Calculated properties

5-layer stack of H-MoTe2 in AbA BcB CaC AbA BcB stacking, registry given bottom first, anions in caps; LDA (remark: not checked against measurements); interlayer distance between the facing atomic planes of layers 1 and 2 from the bottom 3.330 Å; interlayer distance between the facing atomic planes of layers 2 and 3 from the bottom 3.339 Å; interlayer distance between the facing atomic planes of layers 3 and 4 from the bottom 3.339 Å; interlayer distance between the facing atomic planes of layers 4 and 5 from the bottom 3.331 Å
few-layer WSe2 (N = 4, stacking order AbA BcB AbA BcB), registry given bottom first, anions in caps; rev-vdW-DF2 (remark: not checked against measurements); interlayer distance between the facing atomic planes of layers 1 and 2 from the bottom 3.182 Å; interlayer distance between the facing atomic planes of layers 2 and 3 from the bottom 3.183 Å; interlayer distance between the facing atomic planes of layers 3 and 4 from the bottom 3.184 Å
a 5-layer stack of WS2 in AbA BaB AcA BaB AbA stacking, sites lettered from the bottom, anions in capitals; optB86b-vdW (remark: not checked against measurements); interlayer distance between the facing atomic planes of layers 1 and 2 from the bottom 3.076 Å; interlayer distance between the facing atomic planes of layers 2 and 3 from the bottom 3.067 Å; interlayer distance between the facing atomic planes of layers 3 and 4 from the bottom 3.067 Å; interlayer distance between the facing atomic planes of layers 4 and 5 from the bottom 3.076 Å
a 5-layer stack of BN in Ab Ca Ac Ca Ab stacking, sites lettered from the bottom, anions in capitals; LDA (remark: not checked against measurements); interlayer distance between the facing atomic planes of layers 1 and 2 from the bottom 3.224 Å; interlayer distance between the facing atomic planes of layers 2 and 3 from the bottom 3.248 Å; interlayer distance between the facing atomic planes of layers 3 and 4 from the bottom 3.248 Å; interlayer distance between the facing atomic planes of layers 4 and 5 from the bottom 3.224 Å
AbA CaC AcA CbC stacking polytype of 4-layer MoS2, registry given bottom first, anions in caps; rev-vdW-DF2 (remark: not checked against measurements); interlayer distance between the facing atomic planes of layers 1 and 2 from the bottom 3.019 Å; interlayer distance between the facing atomic planes of layers 2 and 3 from the bottom 3.041 Å; interlayer distance between the facing atomic planes of layers 3 and 4 from the bottom 3.019 Å
5-layer stack of InSe in AbbA BccB CaaC AbbA BccB stacking, registry given bottom first, anions in caps; optB86b-vdW (remark: not checked against measurements); interlayer distance between the facing atomic planes of layers 1 and 2 from the bottom 3.011 Å; interlayer distance between the facing atomic planes of layers 2 and 3 from the bottom 3.009 Å; interlayer distance between the facing atomic planes of layers 3 and 4 from the bottom 3.009 Å; interlayer distance between the facing atomic planes of layers 4 and 5 from the bottom 3.012 Å